Computed values

Crystal & Space group & System & Theory & Electron work function [eV] \\
\hline
CrMnTe$_{2}$ & No. 160 & (11$\bar{2}$0) facet, 4.4-Å-thick slab & DFT-PBEsol & 4.65 \\